Calculated properties

According to DFT (r2SCAN), WMoGe2Si2 [C2/m] has an electronic DOS in a window of about ±0.2 eV centered on the Fermi energy of 0.092 states/eV per atom.
According to DFT (LDA), the (010) surface plane of PtPdGeSi [P2₁/m] (7.2 Å thick) has an electronic DOS in a window of about ±0.2 eV centered on the Fermi energy of 0.355 states/eV per atom.